First-principles data

Calculations on LiInS2 (No. 156) with MGGAC yield a harmonic mean of the directional hole effective masses of 0.722 m_e. With DFT-r2SCAN, we obtain for Ba3Sc2Cu2O5S2 (No. 139) (-1.5% strain applied along the [001] axis) a V/N of 16.5 Å^3/atom. With r2SCAN+D3(BJ), we obtain for NbTa2MoB4 (No. 38) a V/N of 10.9 Å^3/atom. With DFT-PBEsol, we obtain for Ba2Rh2Si3Ge3 (No. 5) an electronic density of states near the Fermi level (within about 0.2 eV) of 0.404 states/eV per atom.